Computed values

K₂TaBr₆ in Fm3̄m, no. 225, constrained to the K₂TaCl₆ lattice by r²SCAN → average nearest-neighbor distance ⟨dNN⟩ 2.732 Å, average first-shell bond length around the Br site 2.515 Å
CaNaAuGeS₄ in C2, no. 5, constrained to the CaAgAuGeS₄ lattice by GGA-PBEsol → average nearest-neighbor distance ⟨dNN⟩ 2.363 Å, average of the 2 shortest interatomic distances from the Na site 2.629 Å
MAX-phase Ti₂GaC, +3% (112̄0) biaxial strain, out-of-plane dimension fixed by r²SCAN → average nearest-neighbor distance ⟨dNN⟩ 2.321 Å, shortest C–neighbor distance in the first coordination shell 2.125 Å, longest C–neighbour distance in the first coordination sphere 2.157 Å
Pt₇Ge₃Si in P6̄m2, no. 187, constrained to the Ni₇Ge₃Si lattice by GGA-PBEsol → average nearest-neighbor distance ⟨dNN⟩ 2.370 Å, average first-shell bond length around the Pt site 2.529 Å
Y3GaSe4S2 in P1, +3.6% biaxial strain in the (001) plane, other dimensions held by r²SCAN → average nearest-neighbor distance ⟨dNN⟩ 2.590 Å, shortest Ga–neighbor distance in the first coordination shell 2.315 Å, longest Ga–neighbour distance in the first coordination sphere 2.448 Å
HfTiVS6 in P3m1, on the lattice of HfTiVSe6 by r²SCAN+D3(BJ) → average nearest-neighbor distance ⟨dNN⟩ 2.479 Å, average of the 3 shortest interatomic distances from the S site 2.479 Å
Cs₃NbO₄ in Imm2, no. 44, +1.5% (001) biaxial strain, out-of-plane dimension fixed by HSE → average nearest-neighbor distance ⟨dNN⟩ 2.215 Å, shortest Cs–neighbor distance in the first coordination shell 2.796 Å, longest Cs–neighbour distance in the first coordination sphere 3.182 Å
Ca₂Au₂Cd₃ in C2/m, no. 12, constrained to the Ca₂Au₂Ag₃ lattice by r²SCAN → average nearest-neighbor distance ⟨dNN⟩ 2.858 Å, average first-shell bond length around the Cd site 3.082 Å
TiTa₂NbS₈ in P2/m, no. 10, [100]–[001] shear strain: +3.6% by r²SCAN+D3(BJ) → average nearest-neighbor distance ⟨dNN⟩ 2.447 Å, shortest Nb–neighbor distance in the first coordination shell 2.477 Å, longest Nb–neighbour distance in the first coordination sphere 2.477 Å
CdCl₂, free-standing 2D crystal by r²SCAN → average nearest-neighbor distance ⟨dNN⟩ 2.651 Å, out-of-plane distance between the outermost atoms 2.888 Å, length of lattice vector a 3.850 Å, average of the 3 shortest interatomic distances from the Cl site 2.651 Å
NbW3S7Se in P3m1, +1.5% biaxial strain in the (0001) plane, other dimensions held by r²SCAN+D3(BJ) → average nearest-neighbor distance ⟨dNN⟩ 2.443 Å, shortest S–neighbor distance in the first coordination shell 2.418 Å, longest S–neighbour distance in the first coordination sphere 2.458 Å
CdPb₂Sn₃Te₅Se in Cm, no. 8, constrained to the MgPb₂Sn₃Te₅Se lattice by r²SCAN → average nearest-neighbor distance ⟨dNN⟩ 3.008 Å, average of the 6 shortest interatomic distances from the Cd site 3.090 Å
ZnGaAlS₄ in I4̄, no. 82, +2.4% (001) biaxial strain, out-of-plane dimension fixed by r²SCAN → average nearest-neighbor distance ⟨dNN⟩ 2.295 Å, shortest Zn–neighbor distance in the first coordination shell 2.372 Å, longest Zn–neighbour distance in the first coordination sphere 2.372 Å
IrRu4Ag in P3m1, on the lattice of IrCo4Ag by r²SCAN → average nearest-neighbor distance ⟨dNN⟩ 2.551 Å, average of the 12 shortest interatomic distances from the Ru site 2.594 Å
YTeF in P6₃/mmc, no. 194, [112̄0] axis strained by +3.6%, remaining dimensions unchanged by HSE → average nearest-neighbor distance ⟨dNN⟩ 2.700 Å, shortest Y–neighbor distance in the first coordination shell 2.362 Å, longest Y–neighbour distance in the first coordination sphere 3.042 Å
TiTe3 in P4/mmm, +2% biaxial strain in the (110) plane, other dimensions held by GGA-PBEsol → average nearest-neighbor distance ⟨dNN⟩ 3.011 Å, shortest Te–neighbor distance in the first coordination shell 3.011 Å, longest Te–neighbour distance in the first coordination sphere 3.087 Å
Pb₂ZnF₆ in I4/mmm, no. 139, constrained to the Ba₂ZnF₆ lattice by HSE → average nearest-neighbor distance ⟨dNN⟩ 2.266 Å, average of the 4 shortest interatomic distances from the Pb site 2.543 Å
NaCuMnSe₂ in Cm, no. 8, +1.6% (001) biaxial strain, out-of-plane dimension fixed by r²SCAN → average nearest-neighbor distance ⟨dNN⟩ 2.595 Å, shortest Cu–neighbor distance in the first coordination shell 2.517 Å, longest Cu–neighbour distance in the first coordination sphere 2.956 Å
Ba₂Ag₂TiSe₄S in Cm, no. 8, constrained to the Ba₂Ag₂ZrSe₄S lattice by GGA-PBEsol → average nearest-neighbor distance ⟨dNN⟩ 2.715 Å, average of the 6 shortest interatomic distances from the Ti site 2.599 Å
RhAgCu₅Al in Pmm2, no. 25, [010]–[001] shear strain: +3.38% by r²SCAN → average nearest-neighbor distance ⟨dNN⟩ 2.526 Å, shortest Ag–neighbor distance in the first coordination shell 2.576 Å
HgO in F-43m by rev-vdW-DF2 → average nearest-neighbor distance ⟨dNN⟩ 2.279 Å, length of lattice vector a 5.264 Å, closest interatomic contact involving mercury 2.279 Å
ordered In₀.₈Ga₀.₂P in I4̄, no. 82, constrained to the In₄GaAs₅ lattice by r²SCAN → average nearest-neighbor distance ⟨dNN⟩ 2.549 Å, average of the 4 shortest interatomic distances from the P site 2.608 Å
Cu2CdSiS4 in Pmn21, +1.5% biaxial strain in the (010) plane, other dimensions held by HSE → average nearest-neighbor distance ⟨dNN⟩ 2.250 Å, shortest S–neighbor distance in the first coordination shell 2.144 Å, longest S–neighbour distance in the first coordination sphere 2.597 Å
Cs₂LiRhF₆ in Fm3̄m, no. 225, constrained to the Rb₂LiRhF₆ lattice by HSE → average nearest-neighbor distance ⟨dNN⟩ 2.193 Å, average of the 12 shortest interatomic distances from the Cs site 2.929 Å
RhCu₄Al₅ in C2/m, no. 12, +4.5% (010) biaxial strain, out-of-plane dimension fixed by r²SCAN → average nearest-neighbor distance ⟨dNN⟩ 2.539 Å, shortest Cu–neighbor distance in the first coordination shell 2.505 Å, longest Cu–neighbour distance in the first coordination sphere 2.987 Å
CoNi₃Sn₂ in P3̄m1, no. 164, -3.6% (0001) biaxial strain, out-of-plane dimension fixed by r²SCAN → average nearest-neighbor distance ⟨dNN⟩ 2.453 Å, shortest Sn–neighbor distance in the first coordination shell 2.375 Å, longest Sn–neighbour distance in the first coordination sphere 2.768 Å
MoPtSe2Te2 in P-3m1, on the lattice of HfPtSe2Te2 by r²SCAN+rVV10 → average nearest-neighbor distance ⟨dNN⟩ 2.661 Å, average of the 6 shortest interatomic distances from the Mo site 2.780 Å
MnGe in Pm-3m, on the lattice of MnSi by r²SCAN → average nearest-neighbor distance ⟨dNN⟩ 2.396 Å, average of the 8 shortest interatomic distances from the Ge site 2.396 Å
ZnBr3 in C2, on the lattice of CdBr3 by GGA-PBEsol → average nearest-neighbor distance ⟨dNN⟩ 2.433 Å, average of the 4 shortest interatomic distances from the Zn site 2.420 Å
ordered BaZn₀.₅Mg₀.₅ in Imm2, no. 44, constrained to the Ba₂ZnAl lattice by r²SCAN → average nearest-neighbor distance ⟨dNN⟩ 3.082 Å, average of the 2 shortest interatomic distances from the Mg site 2.695 Å
MgV₂S₄ in Fd3̄m, no. 227, tetrahedral spin order by GGA-PBEsol → average nearest-neighbor distance ⟨dNN⟩ 2.403 Å
FeCo₂Al in P4/mmm, no. 123, constrained to the FeCo₂Sn lattice by GGA-PBEsol → average nearest-neighbor distance ⟨dNN⟩ 2.561 Å, average of the 14 shortest interatomic distances from the Al site 2.730 Å